Simulation summary

crystal; symmetry; case; method; remark; result
CuHg2AlSe4; No. 82; -; r2SCAN; without LO-TO splitting; highest phonon wavenumber at q = 0 (without LO–TO splitting) 351 cm^-1
Sc4HfTiCo6; No. 139; -; vdW-DF2; doubtful: it includes the strain energy of another functional's geometry; ΔHf -0.47 eV atom⁻¹
CaLaZn; No. 107; -; HSE06; -; "D(E) averaged from about 0.2 eV below to about 0.2 eV above EF 0.911 states/eV per atom; Fermi velocity averaged over the Fermi surface 2.613 10⁵ m/s; isotropic shear modulus μ (Hill approximation) 19.97 GPa; VRH-averaged elastic modulus E 48.44 GPa; C11 51.62 GPa; C12 12.87 GPa"
RuGa2; Fddd; at 3 GPa; PBEsol; -; calculated smallest direct gap 0.992 eV
ZrHf3Al2C2; No. 156; keeping the ZrNb3Al2C2 lattice; r2SCAN; -; intrinsic resistivity at 300 K 16.0 μΩ-cm
Zr2Ag2GaAl; No. 187; -; MACE-MPA-0 (machine-learned potential); -; "isotropic shear modulus μ (Hill approximation) 57.11 GPa; VRH-averaged elastic modulus E 144.2 GPa; C11 206.6 GPa; C12 80.11 GPa; C13 62.31 GPa; C33 124.0 GPa"
BaCd3Se4; No. 194; -; PBE0; -; calculated bandgap energy 2.08 eV
TaVCrRu; No. 99; -; RPA@PBEsol; doubtful: it includes the strain energy of another functional's geometry; ΔHf -0.28 eV atom⁻¹